We ran RPBE//rev-vdW-DF2 on the ligand dissociation step (cyclo[C(CH2)CHCHCHCH])Rh(CHD)(ad) → cyclo[C(CH2)CHCHCHCH](ad) + Rh(CHD)(ad) on the (211) facet of Rh (chd: 1,3-cyclohexadiene) (remark: this method puts whole depositions too far uphill; a bond is so stretched that an adsorbate may be little more than its pieces) and found that its reaction energy with each species adsorbed separately is -0.81 eV. We ran RPBE on r2SCAN+rVV10 geometries on Ru/1T-PtSe2 monolayer with one upper-face Se monovacancy (one Ru atom, no substrate) (remark: not checked against measurements; the top is a crossing of two electronic states; this method shows no barrier at that structure) and found that its permeation barrier through the sheet from the lower side, relative to the adsorption site where the atom lands is -0.01 eV. We ran DD-RSH-CAM on Ce-site Ge in cubic CeO2 (remark: this charge state isn't settled) and found that its minimum Ge–O interatomic distance in charge state +4 is 1.83 Å, its off-center distance of the Ge dopant, charge state +4 is 0.77 Å, its minimum Ge–O interatomic distance in charge state +3 is 1.77 Å, its off-center distance of the Ge dopant, charge state +3 is 0.82 Å, its minimum Ge–O interatomic distance in charge state +2 is 1.78 Å and its off-center distance of the Ge dopant, charge state +2 is 0.65 Å. We ran r2SCAN+rVV10 on a freestanding Hf0.5Zr0.5O2 membrane with (011) faces and 4 cation layers, derived from the polar oIII polymorph (Pca2_1) (polar axis c, Hf and Zr in alternate planes, with 1 × (OH⁻ added on the positive face and H⁺ added on the negative face) per 37 Å² cell) (remark: not checked against measurements; rough) and found that its E(triplet) − E(singlet) is 4.5 eV. When the removal of one surface atom as AlCl3(g) on AlN(0001) with 75% of the surface Al atoms terminated by NH2 and 25% by NH3, after replacement of 3.0 NH2/nm² with Cl (1.00 nm² cell) is calculated with RPBE//r2SCAN+rVV10 (remark: not checked against measurements; an upper bound; the polar slab has an unscreened field), the ΔE_rem (minimum over sites found, any ligands supplied by the surface) is 4.89 eV. When the band of the antisymmetric Mo-O stretch of O bonded to Mo (one mode per cell) at the reacting site after the step Si-H* + MoO2Cl2 → Si-MoO2Cl* + HCl on (0001)-oriented SiC (4H polytype) with one hydrogen atom bonded to each uppermost silicon atom (1.0 nm² cell) is calculated with PBEsol (remark: not checked against measurements; the product may have lower forms), the out-of-plane IR intensity per cell is 0.0 km/mol. When delta-AuSn (space group P63/mmc) (r2SCAN structure) is calculated with HSE06, the (ρ₀λ)_a, constant mean free path is 10.4 ×10⁻¹⁶ Ω m², the (ρ₀λ)_c, constant mean free path is 12.3 ×10⁻¹⁶ Ω m² and the resistivity × mean free path (constant MFP, based on direction-averaged conductivity) is 11.0 ×10⁻¹⁶ Ω m². When wurtzite-type AlN with calcium substituted on 4.17% and hafnium on 4.17% of the cation sites (stress-free, one quasi-random Al44Ca2Hf2N48 cell, lowest unconstrained path found for polarization reversal in 48 formula units) is calculated with PBEsol (remark: not checked against measurements), the ferroelectric switching barrier is 77.7 meV per formula unit. When a C atom (bonded to 2 H and 2 C) of gaseous N,N-dimethylpropylamine (NMe2Pr) (isolated molecule) is calculated with r2SCAN on r2SCAN+rVV10 geometries, the ground-state partial charge on C from Bader analysis is 0.08 e and the C Bader charge (core-hole state, incl. hole charge) is -1.09 e. We ran HISS on Fe on Si's site in alpha-quartz SiO2 (space group P3221) (net spin 3 μB at charge +1 and 4 μB at charge 0) (remark: such values missed their lab check) and found that its relaxation energy in charge state +1, from the equilibrium geometry of charge state 0 is 1.03 eV, its Huang–Rhys factor in charge state +1, starting from the geometry of charge state 0 is 23, its ħω_eff, charge state q = +1, along the +1/0 configuration coordinate is 34 meV, its relaxation energy in charge state 0, from the equilibrium geometry of charge state +1 is 1.30 eV, its Huang–Rhys factor in charge state 0, starting from the geometry of charge state +1 is 29 and its ħω_eff, charge state q = 0, along the +1/0 configuration coordinate is 37 meV. We ran transition-state theory on optB88-vdW//r2SCAN+rVV10 on H2 adsorbed on a-Al2O3 surface terminated by OH (7.2 nm⁻²), with Ru(PhEt)(Et-chd) anchored through Ru to the O of a surface O-H group whose H has moved to the Et-chd ligand (1.11 nm² cell, gas at 10 Pa) (remark: not checked against measurements; one patch of a glass that a learned potential made; the slab has a lower form) and found that its log10(θ) at adsorption-desorption equilibrium for the intact molecule, 250 °C, reactions ignored is -7.0. We ran RPBE//rev-vdW-DF2 on the H-transfer step from adsorbed CH3CC to the Ru(10-15) surface, CH3CC* → CH2CC* + H* and found that its ETS − EIS, with the adsorbed reactant as initial state is 0.54 eV. We ran r2SCAN+rVV10//rev-vdW-DF2 on the surface reaction SiCH3* + H* → CH4* + Si* on the Si-terminated CoSi2(111) surface (remark: the same calculation in rev-vdW-DF2 missed its lab check) and found that its ΔE‡ from the separately adsorbed reactants is 2.56 eV. We ran r2SCAN (VASP) on H interstitial at the (111) ISF in Ag (space group Fm-3m) and found that its Bader charge on H at the most stable fault site is -0.2 e, its distance from H to its nearest Ag neighbour at the most energetically favourable site in the fault is 2.077 Å, its Bader charge of H far from the fault is -0.2 e, its distance from H to its nearest Ag neighbor in the bulk-like region far from the fault is 2.084 Å and its defect relaxation volume away from the fault, in the bulk-like region is 3.2 Å3. We ran r2SCAN+rVV10//rev-vdW-DF2 on the reaction Al(Cp)* → Al* + (Cp)* on Al-terminated γ-TiAl(110) (remark: the same calculation in rev-vdW-DF2 missed its lab check; the energy of spin polarization is rev-vdW-DF2's; the slab's lower magnetic state isn't used) and found that its ETS − EIS, with the adsorbed reactant as initial state is 1.28 eV and its apparent activation energy relative to the gas-phase reactant is -1.17 eV. When fluorine incorporated in place of oxygen in the amorphous InGaZnO4 network (at an O site originally bonded to Ga at 1.84 Å, Ga at 1.88 Å, Zn at 2.03 Å) is calculated with HSE06 (relaxed in HSE06) (remark: a learned potential made the glass; not checked against measurements; one site in one model; includes a lasting rearrangement of the glass), the (+/-) defect level below the bottom of the conduction band is -1.05 eV.